Task: estimate the ωB97X-D3(BJ) result for gaseous GaMeF⁻ (singlet, anion of: fluoro(methyl)gallium).
Answer: Ga Hirshfeld charge -0.15 e, sum of Hirshfeld atomic charges over the CH3 ligand -0.40 e and F Hirshfeld charge -0.45 e